Simulation summary

We ran DFT (r2SCAN) on Pd2Si (P-62m) (Fe2P-type structure, in tension along [0001], other stresses relaxed) (remark: past the first instability in r2SCAN) and found that its distance between the Pd-Si neighbours that the load stretches most (at 42.5% tensile strain) is 2.932 Å, its distance between the Pd-Si neighbours that the load stretches most (at 45% tensile strain) is 2.968 Å, its distance between the Pd-Si neighbours that the load stretches most (at 47.5% tensile strain) is 3.003 Å and its distance between the Pd-Si neighbours that the load stretches most (at 50% tensile strain) is 3.040 Å.